We ran PBEsol on HSE06 geometries on B-site Fe in c-BN (charge 0, spin 5/2, about Td symmetry, nucleus: N with 3 B at 1.53 Å and 1 Fe at 1.81 Å, 1.81 Å from the atom with the most spin, mean of 4 alike) and found that its a_iso(¹⁴N) is 1.01 MHz, its dipolar hyperfine coupling T of ¹⁴N (A∥ = A_iso + 2T) is 1.80 MHz, its ¹⁴N nuclear quadrupole coupling constant is -1.42 MHz and its integrated spin magnetization in the atom's Voronoi volume is 0.208 electrons.
We ran r²SCAN on HSE06 geometries on an In–Ca defect pair (In_Ga–Ca_Ga) in α-GaN (charge +1, spin 1, about Cs symmetry, nucleus: N with 4 Ga at 1.93 to 1.95 Å, 2.89 Å from the atom with the most spin, mean of 2 alike) (remark: in a test radical the isotropic part was over 25% off the all-electron value) and found that its a_iso(¹⁴N) is 2.12 MHz and its dipolar hyperfine coupling T of ¹⁴N (A∥ = A_iso + 2T) is 1.79 MHz.